Calculated properties

With rev-vdW-DF2, we obtain for subsurface N interstitial in Ir(111) (energetically most favourable site up to 2.15 Å into the slab, at 1.7 N atoms per square nanometre) (remark: this method missed its lab check on pure metals) an absorption energy (N taken from gaseous NH3 minus 3/2 H2, negative if exothermic) of 2.50 eV and an energy relative to N on the surface of 1.94 eV.
With rev-vdW-DF2, we obtain for subsurface H interstitial in Rh(111) (energetically most favourable site up to 2.15 Å into the slab, at 1.8 H atoms per square nanometre) (remark: this method missed its lab check on pure metals) an absorption energy (H taken from gaseous ½ H2, negative if exothermic) of 0.23 eV and an energy relative to H on the surface of 0.76 eV.
With rev-vdW-DF2, we obtain for Al/Sc-terminated Al3Sc(111) with N in a subsurface interstitial position (energetically most favourable site up to 2.15 Å into the slab, at 1.1 N atoms per square nanometre) (remark: this method missed its lab check on pure metals) an absorption energy (N taken from gaseous NH3 minus 3/2 H2, negative if exothermic) of -0.56 eV and an energy relative to N on the surface of -0.12 eV.
Calculations on subsurface interstitial N under the Si-terminated hexagonal MoSi2(10-11) surface (N in its lowest-energy position at 2.15–4.3 Å depth, 1.4 atoms nm⁻²) with BEEF-vdW on rescaled rev-vdW-DF2 geometries (remark: the same calculation in rev-vdW-DF2 missed its lab check on pure metals) yield an absorption energy (N taken from gaseous NH3 minus 3/2 H2, negative if exothermic) of 3.05 eV and an energy relative to N on the surface of 2.60 eV.
Calculations on subsurface N interstitial in Cu(100) (N in its lowest-energy position at 2.15–4.3 Å depth, 1.7 atoms nm⁻²) with r²SCAN+rVV10 on rescaled rev-vdW-DF2 geometries (remark: the same calculation in rev-vdW-DF2 missed its lab check on pure metals) yield an absorption energy (N taken from gaseous NH3 minus 3/2 H2, negative if exothermic) of 2.83 eV and an energy relative to N on the surface of 1.54 eV.
Calculations on interstitial B in the subsurface of Si-terminated C54-TiSi2(111) (axes a < b < c, 1.5 B atoms/nm², most stable site up to 2.15 Å deep) with rev-vdW-DF2 (remark: this method missed its lab check on pure metals; the clean surface is partly reconstructed) yield an absorption energy (B taken from gaseous BH3 minus 3/2 H2, negative if exothermic) of -0.60 eV and an energy relative to B on the surface of 0.13 eV.
With RPBE on rescaled rev-vdW-DF2 geometries, we obtain for subsurface interstitial Si under the Al/Ni-terminated NiAl(110) surface (1.4 Si atoms/nm², most stable site 2.15 to 4.3 Å deep) (remark: the same calculation in rev-vdW-DF2 missed its lab check on pure metals; metastable, as a structure with a displaced host atom lies over 1 eV lower) an absorption energy (Si taken from solid Si, negative if exothermic) of 3.96 eV and an energy relative to Si on the surface of 3.67 eV.
Calculations on subsurface H interstitial in Mo(110) (energetically most favourable site up to 2.15 Å into the slab, at 1.8 H atoms per square nanometre) with BEEF-vdW on rescaled rev-vdW-DF2 geometries (remark: the same calculation in rev-vdW-DF2 missed its lab check on pure metals) yield an absorption energy (H taken from gaseous ½ H2, negative if exothermic) of 0.89 eV and an energy relative to H on the surface of 1.46 eV.
Calculations on subsurface interstitial B under the Ru(0001) surface (1.7 B atoms/nm², most stable site 2.15 to 4.3 Å deep) with rev-vdW-DF2 (remark: this method missed its lab check on pure metals) yield an absorption energy (B taken from gaseous BH3 minus 3/2 H2, negative if exothermic) of 0.14 eV and an energy relative to B on the surface of 1.25 eV.
With rev-vdW-DF2, we obtain for atomic fluorine incorporated interstitially just below the Si-terminated (111) facet of CoSi2 (F in its lowest-energy position at 2.58–5.16 Å depth, 2.0 atoms nm⁻²) (remark: this method missed its lab check on pure metals; the thin clean slab is slightly more stable with its upper planes slid) an absorption energy (F taken from gaseous HF minus ½ H2, negative if exothermic) of 2.53 eV and an energy relative to F on the surface of 3.69 eV.